Calculated properties

- HgEu$_2$Li (P4/mmm, No. 123): r2SCAN+rVV10 largest atomic moment 6.97 μB, magnetisation 0.00 T, size of the spin polarisation at Fermi level 0.00 %, lead of parallel spins over the best other order -26 meV per magnetic atom